Crystal, Symmetry, System, Method, Magnetic moment [μB/atom]
VPbAs2Cl2, P2/m, under 0.5 GPa, r2SCAN+rVV10, 0.2